Computed values

DFT-PBEsol gives Ba3SrZr2Pb2O12 (space group I4mm, no. 107) an electron effective mass m* of 0.22 m_0.
rev-vdW-DF2 predicts that Ge4SSe2Te (space group Pm) (-0.5% uniaxial strain along [010]) has an electron effective mass m* of 0.25 m_0.
DFT-r2SCAN gives GeSiAs2O (space group Cc) an electron effective mass m* of 0.36 m_0.
DFT-PBE gives Ba4PbTi5O15 (space group P4/mmm, no. 123) (-1.5% uniaxial strain along [110], other dimensions held) an electron effective mass m* of 0.64 m_0.
PW91 predicts that GeSiO4 (space group C2, no. 5) (at 4 GPa) has an electron effective mass m* of 0.54 m_0.
RPBE gives InSi2VO8 (space group I-4m2, no. 119) an electron effective mass m* of 2.20 m_0.
DFT-PBEsol predicts that Pb2ZrSnO6 (space group P4mm, no. 99) has an electron effective mass m* of 0.34 m_0.
DFT-PBE predicts that nordenskiöldine (CaB2SnO6) (at 8 GPa) has an electron effective mass m* of 0.73 m_0.
PBE+D3 gives In2GaAlS6 (space group P-6m2) an electron effective mass m* of 0.10 m_0.
DFT-PBEsol predicts that Ag3VO4 (space group C2/c) (-2.25% biaxial strain in the (001) plane) has an electron effective mass m* of 1.19 m_0.
DFT-r2SCAN predicts that a freestanding sheet of PtZrTiS6 (+1.5% biaxial strain in its plane) has an electron effective mass m* of 1.07 m_0.
DFT (LDA) predicts that Ga3Al2N5 (space group R3m) has an electron effective mass m* of 0.24 m_0.
DFT-PBEsol predicts that Ca3Zn2O5 (space group R-3m, no. 166) has an electron effective mass m* of 0.35 m_0.
PBE+D3(BJ) predicts that HgMg2Te3 (space group P3m1, no. 156) has an electron effective mass m* of 0.08 m_0.
DFT-PBE predicts that Rb2Pd3Te4 (space group Fddd) (+1% uniaxial strain along [100]) has an electron effective mass m* of 0.57 m_0.
DFT-PBEsol predicts that Zn2GaAl3O8 (space group Cm) (+1.6% biaxial strain in the (100) plane) has an electron effective mass m* of 0.29 m_0.
DFT-PBE predicts that Sr2CaGa3Sn3H3 (space group R3, no. 146) has an electron effective mass m* of 0.31 m_0.
DFT-PBEsol gives Mg2CdZnS4 (space group Cm) an electron effective mass m* of 0.19 m_0.
DFT-PBEsol gives LaBiAl2O6 (space group P4/mmm) an electron effective mass m* of 0.40 m_0.
DFT-PBE gives Sr2ZrTiO6 (space group Pmm2) (on the lattice of Ba2ZrTiO6) an electron effective mass m* of 0.83 m_0.
DFT (LDA) predicts that NaLaTi2O6 (space group I-42m) (remark: doubtful) has an electron effective mass m* of 0.77 m_0.
PBE+D3(BJ) predicts that Hf2ZrS6 (space group R-3, no. 148) (+0.75% biaxial strain in the (0001) plane) has an electron effective mass m* of 0.61 m_0.
DFT-PBEsol predicts that SnWO5 (space group Pmn21) (-3.6% uniaxial strain along [001]) has an electron effective mass m* of 0.72 m_0.
DFT-PBE predicts that LiZnAlF6 (space group P-31c) has an electron effective mass m* of 0.58 m_0.
DFT-PBE predicts that SnSi2O6 (space group C2, no. 5) (-2.4% biaxial strain in the (001) plane, other dimensions held) has an electron effective mass m* of 0.57 m_0.
DFT (LDA) gives BAl5N5P (space group P3m1, no. 156) (remark: doubtful) an electron effective mass m* of 0.66 m_0.
revTPSS predicts that Al3As2Sb (space group C222, no. 21) has an electron effective mass m* of 0.16 m_0.
RPBE predicts that Li4ZrTiSi2O10 (space group P4mm, no. 99) (+2.4% biaxial strain in the (001) plane) has an electron effective mass m* of 2.20 m_0.
DFT-PBEsol predicts that Li8SnO6 (space group P63cm) has an electron effective mass m* of 0.59 m_0.
rVV10 predicts that GaAsP2S6 (space group R3) has an electron effective mass m* of 1.26 m_0.
DFT (LDA) predicts that Ga4TeSe2S (space group P3m1, no. 156) (P3m1 order with 25% unlike pairs) has an electron effective mass m* of 0.09 m_0.
GLLB-SC gives In2GaP3 (space group P3m1, no. 156) (+1.5% biaxial strain in the (0001) plane, other dimensions held) an electron effective mass m* of 0.10 m_0.